{"formula": "Sr₄Hf₃ZrO₁₂", "sg": "P4/m, #83", "xc": "DFT (LDA)", "remark": "doubtful: it includes the strain energy of another functional's geometry", "alloy formation enthalpy from the I4/mcm parent compounds SrHfO₃ and SrZrO₃ [meV atom⁻¹]": -0.068}